## half-Heusler titanium nickel tin
GGA-PBEsol results
a: 5.868 angstrom
experiment: a = 5.93 Å (half-Heusler, MgAgAs type)

## A15 trimolybdenum silicide
DFT-LDA results
remark: doubtful: it includes the strain energy of another functional's geometry
formation energy: -0.30 eV/atom
experiment: formation enthalpy -116.4 kJ/mol, or -0.3016 eV/atom (cubic)

## titanium monosilicide (TiSi) (Cmmm, no. 65), (010)-oriented surface, film thickness 8.2 Å
WC results
remark: doubtful: it includes the strain energy of another functional's geometry
surface energy per unit area: 1.45 J/m²

## Na₂MgSeS (I2₁2₁2₁, no. 24)
PBEsol+D3(BJ) results
electron effective mass m*: 0.26 mₑ

## antifluorite magnesium germanide (Fm-3m, no. 225), substitutional copper on the magnesium site (Cu_{Mg}), 1 of 32 replaced
r2SCAN meta-GGA results
a: 6.348 angstrom
doped-site bond distance d_avg, averaged over the 4 nearest neighbours: 2.719 angstrom
change in average atomic volume: -0.876 %

## Nb₂CN(010) slab (Pmmn, no. 59), film thickness 4.4 Å
GGA-PBEsol results
mean nearest-neighbor separation: 2.141 angstrom
film thickness t from the outermost nuclear positions: 2.417 angstrom
smallest interatomic separation: 2.090 angstrom

## Ga₂Se₂S (P1, no. 1)
GGA-PBE results
electron effective mass m*: 0.17 mₑ

## AlBN₂ (Pm, no. 6), neutral vacant boron site (Va_{B}), 32-atom simulation cell
GGA-PBEsol results
average outward movement of the atoms coordinating the defect site: 0.362 angstrom
greatest distance moved by any host atom: 1.130 angstrom